Computed values

According to r2SCAN meta-GGA, an In atom (bonded to 6 O at 2.10 to 2.25 Å) in amorphous In-Ga-Zn-O (In:Ga:Zn = 2:3:1) (melt-quench model no. 3, without defects) (remark: such values missed their lab check, which had only other elements; a learned potential made the glass) has a ¹¹⁵In quadrupolar coupling constant C_Q of -143 MHz and a quadrupole asymmetry parameter η of 0.36. At the LAK on r2SCAN geometries level, an In atom (bonded to 6 O; to 5 O without the defect; 2.88 Å from the defect) at interstitial H (charge +1; as a hydroxyl; nearest metals Zn at 2.5 Å, Zn at 2.5 Å, Zn at 2.7 Å, Zn at 2.7 Å and In at 2.8 Å) in In-Zn-O in the amorphous phase (In:Zn at. ratio 1:2) (remark: such values missed their lab check, which had only other elements; a learned potential made the glass) shows a ¹¹⁵In quadrupolar coupling constant C_Q of 262 MHz. At the r2SCAN meta-GGA level, an In atom (bonded to 5 O; to 6 O without the defect; 3.86 Å from the defect) at an O vacancy (charge +2; the missing O was bonded to 2 In and 2 Zn; nearest metals In at 2.1 Å, Zn at 2.4 Å, In at 2.6 Å, Zn at 2.8 Å and Zn at 2.8 Å) in amorphous In-Ga-Zn-O (In:Ga:Zn = 5:1:3) (remark: such values missed their lab check, which had only other elements; a learned potential made the glass; includes a lasting rearrangement of the glass) shows a ¹¹⁵In quadrupolar coupling constant C_Q of 191 MHz and a quadrupole asymmetry parameter η of 0.14. According to HSE06 on r2SCAN geometries, an In atom (bonded to 5 O; 3.90 Å from the defect) at an O vacancy (charge 0; the missing O was bonded to 3 Ga; nearest metals Ga at 1.5 Å, In at 2.2 Å, Ga at 2.8 Å, Ga at 2.9 Å and Ga at 3.4 Å) in In-Ga-O in the amorphous phase (In:Ga at. ratio 1:2) (remark: such values missed their lab check, which had only other elements; a learned potential made the glass) has a ¹¹⁵In quadrupolar coupling constant C_Q of 345 MHz. At the HSE06 on r2SCAN geometries level, an In atom (bonded to 6 O at 2.11 to 2.39 Å) in amorphous In-Ga oxide (In:Ga = 2:1) (defect-free, quenched sample 8) (remark: such values missed their lab check, which had only other elements; a learned potential made the glass) shows a ¹¹⁵In quadrupolar coupling constant C_Q of -225 MHz. According to LAK on r2SCAN geometries, an In atom (bonded to 5 O; 3.96 Å from the defect) at an O vacancy (charge +2; the missing O was bonded to 3 Ga; nearest metals Ga at 1.7 Å, Ga at 2.3 Å, Ga at 2.3 Å, Ga at 3.4 Å and Ga at 3.6 Å) in amorphous In-Ga-Zn-O (In:Ga:Zn = 1:4:1) (remark: such values missed their lab check, which had only other elements; a learned potential made the glass) has a ¹¹⁵In quadrupolar coupling constant C_Q of 203 MHz. According to r2SCAN meta-GGA, an In atom (bonded to 5 O at 2.09 to 2.16 Å) (the higher in coupling of 2 such) in In-Zn-O in the amorphous phase (In:Zn at. ratio 5:1) (melt-quench model no. 4, without defects) (remark: such values missed their lab check, which had only other elements; a learned potential made the glass) has a ¹¹⁵In quadrupolar coupling constant C_Q of 218 MHz and a quadrupole asymmetry parameter η of 0.70. At the r2SCAN meta-GGA level, an In atom (bonded to 5 O; to 6 O without the defect; 2.78 Å from the defect) at an O vacancy holding two H (charge 0; as two H on metals; the missing O was bonded to 2 In and 2 Zn; nearest metals In at 2.0 Å, Zn at 2.1 Å, Zn at 2.2 Å, In at 2.9 Å and Ga at 3.1 Å) in amorphous In-Ga-Zn-O (In:Ga:Zn = 1:1:4) (remark: such values missed their lab check, which had only other elements; a learned potential made the glass) shows a ¹¹⁵In quadrupolar coupling constant C_Q of 277 MHz and a quadrupole asymmetry parameter η of 0.57. According to HSE06 on r2SCAN geometries, an In atom (bonded to 6 O; 3.99 Å from the defect) at an O vacancy with one H 2.1 Å away (charge -1; as H on metal; the missing O was bonded to 1 In and 3 Zn; the metals nearest to the vacant site are Zn at 1.6 Å, Zn at 1.9 Å, In at 2.0 Å, Zn at 2.7 Å and Zn at 3.3 Å) in amorphous In-Ga-Zn-O (In:Ga:Zn = 3:1:1) (remark: such values missed their lab check, which had only other elements; a learned potential made the glass; it may ionize in a larger cell; metals trap two of the electrons, and in HSE06 such forms are almost never as stable as charge +1) has a ¹¹⁵In quadrupolar coupling constant C_Q of 146 MHz. At the LAK on r2SCAN geometries level, an In atom (bonded to 5 O; to 6 O without the defect; 2.55 Å from the defect) at an O vacancy holding one H (charge -1; as H on metal; the missing O was bonded to 3 In and 1 Zn; nearest metals In at 1.9 Å, In at 2.1 Å, In at 2.6 Å, Zn at 2.7 Å and In at 2.9 Å) in In-Zn-O in the amorphous phase (In:Zn at. ratio 2:1) (remark: such values missed their lab check, which had only other elements; a learned potential made the glass; it may ionize in a larger cell; metals trap two of the electrons, and in HSE06 such forms are almost never as stable as charge +1) shows a ¹¹⁵In quadrupolar coupling constant C_Q of -204 MHz. According to r2SCAN meta-GGA, an In atom (bonded to 5 O; to 4 O without the defect; 3.05 Å from the defect) at an O vacancy (charge +2; the missing O was bonded to 1 In and 2 Ga; nearest metals Ga at 2.4 Å, Ga at 2.6 Å, In at 2.6 Å, In at 3.0 Å and Ga at 3.1 Å) in In-Ga-O in the amorphous phase (In:Ga at. ratio 1:5) (remark: such values missed their lab check, which had only other elements; a learned potential made the glass; includes a lasting rearrangement of the glass) has a ¹¹⁵In quadrupolar coupling constant C_Q of -308 MHz and a quadrupole asymmetry parameter η of 0.87. According to HSE06 on r2SCAN geometries, an In atom (bonded to 5 O; to 6 O without the defect; 2.48 Å from the defect) at an O vacancy holding one H (charge +1; as H on metal; the missing O was bonded to 2 In, 1 Ga and 1 Zn; nearest metals Ga at 1.7 Å, In at 2.2 Å, In at 2.5 Å, Zn at 2.5 Å and Ga at 3.2 Å) in amorphous In-Ga-Zn-O (In:Ga:Zn = 2:1:3) (remark: such values missed their lab check, which had only other elements; a learned potential made the glass) has a ¹¹⁵In quadrupolar coupling constant C_Q of 256 MHz.